InGa3Al2P2As4 (P1), P1 order with 36% unlike pairs by PBE (remark: doubtful: it includes the strain energy of another functional's geometry) -> energy measured from that of the P1 ordering with an unlike-pair fraction of 50% 1.431 meV atom⁻¹